* TiSe (P6$_{3}$/mmc), neutral point defect $\mathrm{V_{Se}}$, 36-atom cell, Ti-rich: r2SCAN (remark: doubtful: it includes the strain energy of another functional's geometry) E$_{f}$ 1.58 eV
* ordered Ta$_{0.5}$Nb$_{0.5}$Al$_{3}$ (Cmmm), point defect $\mathrm{W_{Nb}}$, under -0.75% of biaxial strain in the (010) plane ({001} on the underlying tetragonal axes), 1 in 4: optB88-vdW electronic density of states near the Fermi level (within about 0.4 eV) 0.173 states/eV per atom
* VHfSi(100) surface (P4/nmm), 7.2 Å film: LDA electronic density of states near the Fermi level (within about 0.2 eV) 0.936 states/eV per atom
* Heusler AlAu$_{2}$Mn(110) surface, 8.9 Å film: PBE WF 4.51 eV
* PdSe2 (Pa-3), (001) surface, 6.3 Å film: LDA (remark: doubtful: it includes the strain energy of another functional's geometry) surface energy σ 0.47 J m-2
* CdZn2S2Se (Imm2), (100) surface, 7.9 Å film: HSE06@PBE ionization potential 6.54 eV
* ordered Ta$_{0.5}$Nb$_{0.5}$Co$_{2}$ (F$\bar{4}$3m), point defect $\mathrm{Fe_{Co}}$, 1 in 16: SevenNet-l3i5 (machine-learned potential) substitution energy -0.01 eV
* AlAgO$_{2}$ (P6$_{3}$/mmc): HSE06@PBE theoretical lowest direct bandgap 4.234 eV
* GaInBAs$_{3}$ (P3m1): AM05 electronic density of states near the Fermi level (within about 0.4 eV) 0.071 states/eV per atom
* YB6 (Pm-3m), neutral B vacancy, 28-atom cell, Y-rich: LAK (remark: doubtful: it includes the strain energy of another functional's geometry) E$_{f}$ 2.48 eV
* ordered CdSe$_{0.5}$Te$_{0.5}$ (P3m1), point defect $\mathrm{Cl_{Se}}$, 1 in 9: PBEsol substitution energy 0.33 eV
* ordered W$_{0.5}$Mo$_{0.5}$Si$_{2}$(100) surface (C2/m), 7.8 Å film: PBE electronic density of states near the Fermi level (within about 0.2 eV) 0.540 states/eV per atom
* VPdNi2Ge2 (P4mm): PBEsol unit cell dimension a 3.571 Å, unit-cell edge length c 6.175 Å, mass density 8.858 g/cm3, mean nearest-neighbour (NN) spacing 2.402 Å, mean bond length at the V site for 9-fold coordination 2.642 Å
* face-centered cubic Ti(110) surface, 14.3 Å film: r2SCAN surface energy σ 2.01 J m-2; vs lab value: Ti (P63/mmc): mean surface energy = 1.7 J/m²
* D019 Fe$_{3}$Ge(0001) surface (P6$_{3}$/mmc), 4.2 Å film: PBEsol electronic density of states near the Fermi level (within about 0.2 eV) 1.122 states/eV per atom, DOS spin polarization near E$_{F}$ -49.88 %, maximum spin magnetic moment on a single atom 2.269 Bohr magnetons
* GeSSe (P$\bar{3}$m1), neutral point defect $\mathrm{V_{S}}$, 54-atom cell: PBE+D3(BJ) electronic density of states near the Fermi level (within about 0.4 eV) 0.271 states/eV per atom